r2SCAN ΔSCF on r2SCAN+rVV10 geometries run on clean Cu(111), surface Cu atom (bonded to 9 Cu, and to C and Co of the adsorbate; 0.1 Å above the adsorbate-free surface's top heavy atom; one of 6 alike) beside reacted Co2(CO)8 (split into 2 × C4CoO4 (on Cu)), θ = 1.14 nm⁻² (remark: its lab check passed, but had no case like this; other products may be lower) finished: Cu 2p3/2 binding energy (referenced to the Fermi level, calibrated to one measured line) = 933.03 eV, Cu 2p3/2 CLS relative to the substrate component = 0.23 eV, Cu 2p3/2 XPS shift due to initial-state effects, measured from the substrate's own peak = 0.27 eV, final-state contribution to the Cu 2p3/2 core-level shift relative to the substrate peak = -0.04 eV